Compound  Symmetry  System  Functional  Remark  Result
B2 YCd  -  -  RPBE + Boltzmann transport with electron-phonon scattering  the same calculation in r2SCAN missed its lab check  phonon-limited resistivity at 295 K 31.2 μΩ cm; electron mean free path at 295 K, as ρλ over the phonon-limited resistivity 4.15 nm
B2 NiAl  -  -  RPBE + Boltzmann transport with electron-phonon scattering  the same calculation in r2SCAN missed its lab check  phonon-limited resistivity at 295 K 5.99 μΩ cm; electron mean free path at 295 K, as ρλ over the phonon-limited resistivity 12.5 nm
beta-ZrSi  Cmcm, no. 63  c < a < b setting  r2SCAN + Boltzmann transport with electron-phonon scattering  this method missed its lab check  phonon-limited resistivity at 295 K (along a) 14.5 μΩ cm; phonon-limited resistivity at 295 K (along b) 14.0 μΩ cm; phonon-limited resistivity at 295 K (along c) 11.0 μΩ cm; phonon-limited resistivity at 295 K (from the conductivity's mean over directions) 12.9 μΩ cm; electron mean free path at 295 K, as ρλ over the phonon-limited resistivity 17.9 nm
PdIn  Pm-3m  -  r2SCAN with spin–orbit coupling + Boltzmann transport  the same calculation in r2SCAN missed its lab check  phonon-limited resistivity at 295 K 10.5 μΩ cm; phonon-limited resistivity at 373 K 13.3 μΩ cm; phonon-limited resistivity at 673 K 24.1 μΩ cm
cubic ReO$_{3}$  -  -  r2SCAN + Boltzmann transport with electron-phonon scattering  this method missed its lab check  phonon-limited resistivity at 295 K 5.64 μΩ cm; electron mean free path at 295 K, as ρλ over the phonon-limited resistivity 22.9 nm
Ti$_{2}$Rh  I4/mmm, no. 139  -  r2SCAN + Boltzmann transport with electron-phonon scattering  this method missed its lab check  phonon-limited resistivity at 295 K (along a) 8.08 μΩ cm; phonon-limited resistivity at 295 K (along c) 15.8 μΩ cm; phonon-limited resistivity at 295 K (from the conductivity's mean over directions) 9.65 μΩ cm; electron mean free path at 295 K, as ρλ over the phonon-limited resistivity 15.3 nm
D022 Al$_{3}$Ti  -  TiAl3 prototype, Pearson symbol tI8  RPBE + Boltzmann transport  the same calculation in r2SCAN missed its lab check  phonon-limited resistivity at 295 K (along a) 10.5 μΩ cm; phonon-limited resistivity at 295 K (along c) 11.3 μΩ cm; phonon-limited resistivity at 295 K (averaged over directions) 10.8 μΩ cm
NbGa3  I4/mmm  -  RPBE + Boltzmann transport with electron-phonon scattering  the same calculation in r2SCAN missed its lab check  phonon-limited resistivity at 295 K (along a) 29.4 μΩ cm; phonon-limited resistivity at 295 K (along c) 29.9 μΩ cm; phonon-limited resistivity at 295 K (from the conductivity's mean over directions) 29.6 μΩ cm; electron mean free path at 295 K, as ρλ over the phonon-limited resistivity 16.9 nm
body-centered cubic Ba  -  -  RPBE + Boltzmann transport with electron-phonon scattering  the structure isn't fully relaxed  phonon-limited resistivity at 295 K 28.6 μΩ cm; electron mean free path at 295 K, as ρλ over the phonon-limited resistivity 10.1 nm
Pt$_{2}$CuIn  P4/mmm, no. 123  -  PBEsol + Boltzmann transport  the same calculation in r2SCAN missed its lab check  phonon-limited resistivity at 295 K (along a) 8.82 μΩ cm; phonon-limited resistivity at 295 K (along c) 5.37 μΩ cm; phonon-limited resistivity at 295 K (averaged over directions) 7.26 μΩ cm
LiPd  P$\bar{6}$m2, no. 187  -  r2SCAN + Boltzmann transport  this method missed its lab check  phonon-limited resistivity at 295 K (along a) 2.28 μΩ cm; phonon-limited resistivity at 295 K (along c) 9.45 μΩ cm; phonon-limited resistivity at 295 K (averaged over directions) 3.05 μΩ cm
Ni$_{2}$Ga$_{3}$  P$\bar{3}$m1, no. 164  -  PBEsol + Boltzmann transport  the same calculation in r2SCAN missed its lab check  phonon-limited resistivity at 295 K (along a) 6.33 μΩ cm; phonon-limited resistivity at 295 K (along c) 9.22 μΩ cm; phonon-limited resistivity at 295 K (averaged over directions) 7.07 μΩ cm